PBEsol + Landauer transport predicts that the fcc Cu Σ11 (332)[1-10] symmetric tilt GB with Ru at the boundary (occupying Cu lattice sites, 0.83 solutes per nm²) (remark: the same calculation in r2SCAN missed its lab check on pure metals' clean boundaries; may not be converged) has an excess specific resistance relative to the clean boundary of 0.106 fΩ m², a specific resistance of 0.288 fΩ m², a mean electron reflection probability of 24.4 % and an area-normalized Landauer conductance of 0.8480 ×10¹⁵ S/m². LAK + Landauer transport gives the Mo-decorated Σ9 (114)[1-10] symmetric tilt grain boundary in bcc W (occupying W lattice sites, 4.69 solutes per nm²) (remark: the same calculation in r2SCAN missed its lab check on pure metals' clean boundaries; may not be converged) an excess specific resistance relative to the clean boundary of 0.040 fΩ m², a specific resistance of 1.58 fΩ m², a mean electron reflection probability of 54.7 % and an area-normalized Landauer conductance of 0.3462 ×10¹⁵ S/m².